Calculated properties

At the hybrid DFT (HSE06) level, NaInGe2O6 (11-1) [No. 15] (outermost layer NaO, subsurface Ge, from the bulk band edges) shows an IP of 8.13 eV.

At the r²SCAN+rVV10 level, Ca4BiNTe (010) [No. 63] (outermost layer 2 Ca, subsurface BiTe, from the bulk band edges) shows an IP of 3.73 eV.

At the r²SCAN+U level, 4H-SrMnO3 (10-10) [No. 194] (outermost layer a half-occupied layer of Sr2O2, subsurface 2 O, from the bulk band edges) shows an IP of 4.89 eV.

At the hybrid DFT (HSE06) level, Cu2B2SeS3 (11-1) [No. 5] (outermost layer Se, subsurface CuB, from the bulk band edges) shows an IP of 5.72 eV.